Calculated properties

PtYGeSi (space group Cmcm); DFT (r2SCAN); plasma frequency: 4.61 eV; rms band velocity at the Fermi level: 7.73 ×10⁵ m/s; ρ_0 × λ: 18.7 ×10⁻¹⁶ Ω m²; lowest free-carrier plasma energy: 3.56 eV; largest principal plasma frequency: 5.43 eV; product of bulk resistivity and mean free path (ρ_0λ) along the optimal axis: 14.4 ×10⁻¹⁶ Ω m²